DFT results

At the r2SCAN+rVV10 level, an individual Ta atom on the (111) surface of Cu shows a dTS(ad–Cu), shortest, lowest-barrier hop of 2.42 Å, a transition-state height above the clean surface's topmost atom, for the lowest-barrier hop of 1.84 Å, a Bader charge at the saddle point of the lowest-barrier hop of 0.64 e and an unsigned Hirshfeld spin moment of the adatom in the transition state for the easiest hop of 2.04 μB.